With binary-encounter-Bethe (BEB) theory on G0W0 levels//ωB97X-D3(BJ), we obtain for gaseous RhBr(CO)2 (name: bromodicarbonylrhodium) (remark: not checked against measurements) a maximum total electron-impact ionization cross section of 15.9 Å² and an electron impact energy at maximum σ_ion of 78 eV.
With optB86b-vdW on r2SCAN geometries, we obtain for the Sb interstitial in RhSi (Pnma) (remark: not checked against measurements; it pushes an atom of Si off its site) a solution energy of Sb relative to bulk Sb of 3.52 eV.